BaZn2InSn (P4/nmm, No. 129) was studied in PBEsol, where its mean density of states in a window of roughly ±0.2 eV centred on E_F equals 0.346 states/eV per atom.
The (100) surface of Y6In5Ga (Cmmm) (7.8 Å film) was studied in HSE06, where its mean density of states in a window of roughly ±0.2 eV centred on E_F equals 0.833 states/eV per atom.
The (010) facet of InAlBP3 (Imm2, No. 44) (3.7 Å slab) was studied in HSEsol, where its theoretical lowest direct band-gap energy E_dir equals 1.685 eV.
The (010) surface of Mn2Rh3Si (Cmmm) (12.6 Å film) was studied in HSE06, where its theoretical band gap equals 0.0 eV.
Within PBEsol, the (001) facet of Nb10Mo (C2/m, No. 12) (18.5 Å slab) is found to have a surface energy γ of 2.7 J/m2.
Within HSE06, the (11-20) facet of Cd2ZnS2Te (P3m1, No. 156) (8.3 Å slab) is found to have a theoretical band gap of 2.2 eV.
Within optB88-vdW, a Pt-on-Mg substitution in rocksaline MgMoN2 (site fraction 1/8) is found to have a theoretical largest E_g near the Fermi energy of 0.395 eV and a theoretical HOMO-LUMO energy gap ΔE_HL of 0.000 eV.
Within PBEsol, PtAgF6 (R-3, No. 148) is found to have a mean density of states in a window of roughly ±0.4 eV centred on E_F of 0.737 states/eV per atom.
The (11-20) facet of Sc2CuGa3 (P3m1, No. 156) (8.4 Å slab) was studied in r²SCAN, where its mean density of states in a window of roughly ±0.2 eV centred on E_F equals 0.609 states/eV per atom.
Within PBEsol, Sc2Pt4AlGe (Amm2, No. 38) is found to have a θ_D^el of 296.1 K.
A neutral Al vacancy (next to 6 Al, 2 Rh and 4 W) in W2RhAl5 (P4/mmm, No. 123) (32-atom supercell, elemental reference states) was studied in PBEsol (remark: doubtful), where its ΔE_f equals 2.2 eV.
RbK2Cl3 (Immm) was studied in PBEsol, where its theoretical lowest direct band-gap energy E_dir equals 5.039 eV.
PtAu3 (P4/mmm) was studied in PBEsol, where its average volume per atom equals 17 Å³/atom.
Within MACE-MPA-0 (machine-learned potential), an I-on-Se substitution in 2H-tantalum diselenide (P63/mmc, No. 194) (site fraction 1/16) (remark: doubtful: it includes the strain energy of another functional's geometry) is found to have a substitution energy E_sub of 0.5 eV.
Within r²SCAN+rVV10, a two-dimensional (2D) nanosheet of MgGeF4 (P1, No. 1) (1-layer) (remark: doubtful) is found to have an electron band mass of 1.81 m₀.
K2Se5 (C2/m) was studied in HSE06, where its minimum atomic pair distance r_min equals 2.354 Å.